Computed values

bare TiN(100) versus amorphous Si3N4 with 4.3 NH2 and 4.3 NH per nm², initial uptake of RuO4 after the inhibitor butanethiol (100 Pa; a full layer wherever it stays), precursor at 10 Pa by transition-state theory on optB88-vdW//r²SCAN+rVV10 (no better than guessing on published processes) (remark: r2SCAN+rVV10 missed its lab check on sticking probabilities; first steps on ideal surfaces, not a film's selectivity; one patch of a glass that a learned potential made; the limits are for a further step that takes 1 s or no time; the slab has a lower form; this approach missed its lab check on selectivity; uptake on TiN(100) is rough) -> lower-bound log₁₀ uptake-rate ratio, TiN(100)/Si3N4, at 350 °C -2.6, upper bound of the log10 uptake-rate ratio of TiN(100) to Si3N4 at 350 °C -0.9